DFT results

formula, symmetry, case, functional, remark, result
LaCuRuGe2 (lanthanum copper ruthenium germanide), "F222, #22", -, BEEF-vdW, -, density of states within about 0.4 eV of the Fermi level 0.812 states/eV per atom
CoCuAl2, Fm-3m, "Li substituting for Cu, 1 in 8", PBEsol, -, density of states within about 0.4 eV of the Fermi level 0.513 states/eV per atom
Pd13Cu3 intermetallic, "Amm2, #38", -, PBEsol, -, density of states within about 0.4 eV of the Fermi level 1.434 states/eV per atom
Ta8ScV15, R-3m, -, TPSS, -, density of states within about 0.4 eV of the Fermi level 1.327 states/eV per atom
Zr2TiC2 (zirconium titanium carbide), "C2/m, #12", "neutral carbon vacancy (next to 1 Ti and 5 Zr), supercell of 30 atoms", r2SCAN+SOC, -, density of states within about 0.4 eV of the Fermi level 0.503 states/eV per atom
HfFeCo4 intermetallic, "F-43m, #216", "aluminum-on-cobalt substitution, 1-in-16 replacement", PBEsol, -, density of states within about 0.4 eV of the Fermi level 1.202 states/eV per atom; spin polarisation near the Fermi level -58.58 %; net spin moment of the cell 26.72 μB; largest spin moment on one atom 2.719 μB
Ti12PtIn3 intermetallic, "P4/mmm, #123", "neutral titanium vacancy (site 4 of 5), supercell of 32 atoms", r2SCAN+SOC, -, density of states within about 0.4 eV of the Fermi level 1.303 states/eV per atom
Zr4Ta4Rh, I4/mmm, -, PBEsol, -, density of states within about 0.4 eV of the Fermi level 1.234 states/eV per atom; energy of mixing from Zr8Rh and Ta8Rh in the I4/mmm structure 159.1 meV/atom
BaMgAg intermetallic, "Pnma, #62", "lithium-on-magnesium substitution, 1-in-8 replacement", PBEsol, -, density of states within about 0.4 eV of the Fermi level 0.691 states/eV per atom
Fe3Ge, Fm-3m, -, MS2, "doubtful: the cells may be in different spin or electronic states, so their differences needn't come from the stated change", density of states within about 0.4 eV of the Fermi level 0.896 states/eV per atom; spin polarisation near the Fermi level -24.77 %
C54 TiSi2, -, "nickel-on-titanium substitution, 1-in-12 replacement", r2SCAN+rVV10, -, density of states within about 0.4 eV of the Fermi level 0.350 states/eV per atom
CsCl-type CoSi, -, -, AM05, -, density of states within about 0.4 eV of the Fermi level 0.735 states/eV per atom; spin polarisation near the Fermi level -28.22 %; largest spin moment on one atom 0.432 μB
Au2CuZn4 intermetallic, "R-3m, #166", "neutral copper on the zinc site (13-fold site), supercell of 28 atoms", PBEsol, doubtful, density of states within about 0.4 eV of the Fermi level 0.244 states/eV per atom
Sc6Si2Te3Se, "P-1, #2", -, WC, -, density of states within about 0.4 eV of the Fermi level 0.385 states/eV per atom
ScHfNi, Pnma, -, PBEsol, -, density of states within about 0.4 eV of the Fermi level 0.764 states/eV per atom; shear modulus (Hill average) 39.27 GPa; Young's modulus (Hill average) 105.2 GPa; Poisson's ratio (Hill average) 0.339; longitudinal speed of sound in a polycrystal 4.317 km/s; transverse speed of sound in a polycrystal 2.128 km/s
TaNbMoP3 (tantalum niobium molybdenum phosphide), "P3m1, #156", "tellurium-on-phosphorus substitution (next to 3 Nb and 3 Ta), 1-in-12 replacement", MS1, -, density of states within about 0.4 eV of the Fermi level 0.370 states/eV per atom